## orthorhombic Ho3Te2 (space group Pnma, #62), (100)-oriented surface
r2SCAN results
work function φ: 3.45 eV

## cubic Mg3GaN (space group Pm-3m, #221), (310)-oriented surface
r2SCAN results
work function φ: 3.57 eV

## tetragonal Tb2PdAl4Ge2 (space group I4/mmm, #139), (100)-oriented surface
r2SCAN results
work function φ: 3.96 eV

## orthorhombic Sc3P2S (space group Immm, #71), (103)-oriented surface
PBEsol results
work function φ: 3.56 eV